Computed values

When a neutral Se vacancy defect (site 2 of 2) in trigonal Ga2TeSe [No. 156] (32 atoms per supercell, pure elements as reference) is calculated with PET-OMat-S (machine-learned potential) (remark: doubtful: it includes the strain energy of another functional's geometry), the formation energy is 2.70 eV.
We ran DFT (LDA) on monoclinic MnSSe [No. 10] and found that its net magnetic moment is 0.87 μB/atom.
We ran DFT-r2SCAN on a substitutional Pt impurity at the Pd site in tetragonal GdPd2P2 [No. 139] (substituted fraction x = 1/10) and found that its density of states within about 0.4 eV of the Fermi level is 0.289 states/eV per atom, its spin polarisation near the Fermi level is -3.64 %, its net spin moment of the cell is 34.99 μB and its largest spin moment on one atom is 7.035 μB.
We ran DFT-r2SCAN on the (11-20) surface of Ta2Nb2C3 [R3m] (4.7 Å film) and found that its density of states within about 0.2 eV of the Fermi level is 0.543 states/eV per atom.
We ran vdW-DF-C09 on the (0001) surface of Ba3GaN3 [P63/m] (11.4 Å film) (remark: doubtful: it includes the strain energy of another functional's geometry) and found that its surface energy is 0.67 J/m2.
When the (11-20) surface of TiTaC2 [R-3m] (7.8 Å film) is calculated with DFT-PBE, the surface energy is 3.48 J/m2.
When tetragonal SnSb(110) [No. 123] (8.7 Å slab) is calculated with DFT-PBE, the calculated band gap is 0.00 eV. Experimentally, bulk SnSb (phase not stated) has a band gap of 0 eV (a metal, no gap).
When rhombohedral Si2GeSn(11-20) [No. 160] (d_slab = 10.3 Å, hydrogen termination) is calculated with DFT-HSE06, the ionization energy is 4.84 eV.
When a neutral Zr vacancy defect in trigonal CaZrO3 [No. 156] (+2% biaxial strain in the (0001) plane of the ordered structure, 30-atom supercell) is calculated with vdW-DF, the net spin moment of the cell is 2 μB and the largest spin moment on one atom is 0.743 μB.
We ran PW91 on a (110) surface slab of CoTi (around 8 angstroms thick, outermost titanium swapped out for zirconium) and found that its density of states within about 0.2 eV of the Fermi level is 0.762 states/eV per atom.
We ran DFT-HSE06 on a sheet of Sb4Se3Te3 [C2/m] (1 layer) and found that its calculated smallest direct gap is 1.264 eV.
When chalcopyrite AgInTe2(110) (6.8 Å slab) is calculated with WC, the calculated smallest direct gap is 1.178 eV. As measured, bulk AgInTe2 (I-42d) has a smallest direct gap of 1.12 eV (300 K, absorption).
When B20 NiSi(001) (4.5 Å slab) is calculated with DFT-PBEsol, the density of states within about 0.2 eV of the Fermi level is 0.403 states/eV per atom.
We ran DFT-PBEsol on orthorhombic InGaAl3As5 [No. 44] and found that its hole mass (harmonic mean over directions) is 0.161 m_e, its shear modulus (Hill average) is 36.82 GPa and its Young's modulus (Hill average) is 93.61 GPa.
We ran DFT-PBE on rhombohedral Mg2Pt3O8 [No. 166] and found that its calculated smallest direct gap is 1.835 eV.
We ran DFT (LDA) on tetragonal CoPtSi4(101) [No. 123] (9.6 Å slab) and found that its work function is 5.13 eV.
When a neutral Al interstitial in GaAlN2 [P3m1] (36-atom cell) is calculated with DFT-PBEsol, the largest shift of a host atom is 1.151 Å.
When a neutral N vacancy (site 3 of 4) in Ge3Si3N8 [Imm2] (28-atom cell, from the pure elements) is calculated with PET-OMat-S (machine-learned potential), the formation energy is 2.21 eV.
When hexagonal MgZnSe2 [No. 186] is calculated with SevenNet-l3i5 (machine-learned potential), the bulk modulus is 48 GPa.
We ran DFT-PBEsol on a neutral Cl vacancy defect in rhombohedral Pd3In2PCl [No. 160] (28-atom supercell) and found that its density of states within about 0.4 eV of the Fermi level is 0.435 states/eV per atom.
When rock-salt SnTe(001) [No. 225] (15.7 Å slab) is calculated with HSEsol, the electron affinity is 3.81 eV. Experimentally, SnTe (cubic, Fm-3m) has an electron affinity of 4.5 eV (298 K).
When neutral antisite Hf on the Co sublattice (6-fold site) in cubic Hf4Co7Ge6 [No. 229] (34 atoms per supercell, pure elements as reference) is calculated with DFT-PBEsol (remark: doubtful), the formation energy is 1.57 eV.
We ran DFT-PBEsol on orthorhombic TaNbAsP(010) [No. 44] (6.8 Å slab) (remark: doubtful: it includes the strain energy of another functional's geometry) and found that its surface energy is 2.68 J/m2.
When a 2D slab of trigonal Cd2In2O5 [No. 164] (1 ML) is calculated with HSE06@PBE, the calculated smallest direct gap is 1.967 eV.